| formula | case | theory | remark | thermochemical threshold energy at 0 K [eV] |
|---|---|---|---|---|
| the gas-phase dissociative electron attachment e⁻ + Zn(NCO)2 → Zn(NCO)⁻ + NCO | - | B2GP-PLYP-D3(BJ)//ωB97X-D3(BJ) | not checked against measurements | 2.28 |
| dissociative electron attachment to gas-phase W(CO)4(PH3) producing W(CO)3(PH3)⁻ and CO | - | PBE0-D3(BJ)//ωB97X-D3(BJ) | not checked against measurements | 0.52 |
| the gas-phase dissociative ionization e⁻ + WS2 → WS + S⁺ + 2 e⁻ | - | B2GP-PLYP-D3(BJ)//ωB97X-D3(BJ) | not checked against measurements; a ground state's spin is unsure; spin-contaminated | 15.62 |
| gas-phase ion-pair formation e⁻ + TiF4(OMe2) → TiF4⁻ + Me2O⁺ + e⁻ | - | B2GP-PLYP-D3(BJ)//ωB97X-D3(BJ) | not checked against measurements | 8.87 |
| electron-induced loss of a singly charged fluorine cation from gas-phase NbF5(AsH3) leaving neutral NbF4(AsH3) and 2 free electrons | - | B2GP-PLYP-D3(BJ)//ωB97X-D3(BJ) | not checked against measurements | 22.72 |
| gas-phase ion-pair dissociation e⁻ + ReO3(NH2) → ReO2(NH2)⁺ + O⁻ + e⁻ | - | PBE0-D3(BJ)//ωB97X-D3(BJ) | not checked against measurements | 13.35 |
| the gas-phase dissociative ionization e⁻ + RuCp(SiH3)(CO)2 → Ru(SiH3)(CO)2⁺ (rearranged) + Cp + 2 e⁻ | - | ωB97M-V//ωB97X-D3(BJ) | not checked against measurements | 11.57 |
| gas-phase ion-pair formation e⁻ + GeMe3(dmae) → GeMe3⁻ + dmae⁺ (rearranged) + e⁻ | dmae: 2-dimethylaminoethoxo | r2SCAN-D4//ωB97X-D3(BJ) | not checked against measurements | 7.66 |
| the gas-phase dissociative ionization e⁻ + PtBr2(CO)2 → PtBr2(CO) + CO⁺ + 2 e⁻ | - | PBE0-D3(BJ)//ωB97X-D3(BJ) | not checked against measurements | 15.81 |
| dissociative electron attachment to gas-phase PbOCl2 yielding O⁻ and PbCl2 | - | PBE0-D3(BJ)//ωB97X-D3(BJ) | not checked against measurements | -0.53 |
| gas-phase DI channel e⁻ + HCOCl → 2e⁻ + HCO⁺ + Cl | - | CCSD(T)//ωB97X-D3(BJ) | not checked against measurements | 11.60 |
| the gas-phase dissociative electron attachment e⁻ + IrF2(OH) → IrF(OH) + F⁻ | - | PBE0-D3(BJ)//ωB97X-D3(BJ) | not checked against measurements | 0.22 |
| gas-phase dissociative ionization e⁻ + Ni(MeCp)(allyl) → Ni(MeCp) + allyl⁺ + 2 e⁻ | - | r2SCAN-D4//ωB97X-D3(BJ) | not checked against measurements | 11.88 |
| gas-phase ion-pair dissociation e⁻ + CuCl(NH2) → Cu(NH2)⁺ + Cl⁻ + e⁻ | - | CCSD(T)//ωB97X-D3(BJ) | not checked against measurements | 7.82 |
| dissociative electron attachment to gas-phase HNiPr2 yielding H⁻ and (CH3)2CHNHCH(CH2)CH3 | parent molecule: diisopropylamine | r2SCAN-D4//ωB97X-D3(BJ) | not checked against measurements | 3.41 |
| the gas-phase ion-pair formation e⁻ + AlMe(OSiMe3) → Al(OSiMe3)⁺ + CH3⁻ + e⁻ | - | B2GP-PLYP-D3(BJ)//ωB97X-D3(BJ) | not checked against measurements | 9.84 |